DFT results

1. W substituting for Al at the Σ3 (111)[1-10] symmetric tilt grain boundary in RhAl with the CsCl structure, one solute atom per 0.61 nm²: RPBE (remark: not checked against measurements) solute binding energy at the most stable site relative to a substitutional site in bulk RhAl, negative if bound -0.44 eV